r2SCAN+rVV10 run on TaCl₅ adsorbed on bare bixbyite-structured In₂O₃(111), molecular adsorption, coverage 0.56 nm⁻² (remark: partly dissociated, with a bond stretched by over 18%; at best metastable, as a reacted form is lower in r2SCAN+rVV10) finished: shortest Cl(adsorbate)-In(surface) bond length = 2.60 Å, shortest Ta(adsorbate)-O(surface) bond length = 1.93 Å, largest change in Ta–Cl bond distance upon adsorption = 0.508 Å